{"formula": "monoclinic YSc4InN6", "sg": "Cm, No. 8", "case": "-3% uniaxial strain along [010]", "xc": "DFT-PBEsol", "effective mass of electrons [mₑ]": 0.27}